DFT results

- RbVCl5 in Imm2: r²SCAN+U+rVV10 magnitude of e²qQ/h at the V site 11.9 MHz, frequency of the uppermost V NQR line 2.41 MHz
- Y5Pt2As in #140: DFT-r2SCAN N(E_F) 0.70 per eV per atom
- Na2Cu(CO3)(PO4) in #11: DFT-r2SCAN separation of the two highest valence bands in the VBM spin channel 0.00 eV
- Zr4C3P in P63/mmc: DFT-r2SCAN 4d-projected local density of states at the Fermi level per eV per zirconium atom 0.26, 2p-projected local density of states at the Fermi level per eV per carbon atom 0.076, 3p-projected local density of states at the Fermi level per eV per phosphorus atom 0.16